Simulation summary

According to r2SCAN, stannite-type Ag₂ZnGeSe₄ has a volume of 24.8 Å³ per atom.